{"compound": "InGaTe2", "space_group": "I222", "method": "LDA", "remark": "doubtful: the cell and its end members may not have kept one structure", "mixing enthalpy with respect to I4/mcm InTe and I4/mcm GaTe [meV atom⁻¹]": 8.217}
{"compound": "In3GaTe4", "space_group": "I422", "method": "PBEsol", "remark": "doubtful: the cell and its end members may not have kept one structure", "mixing enthalpy with respect to I4/mcm InTe and I4/mcm GaTe [meV atom⁻¹]": 27.69}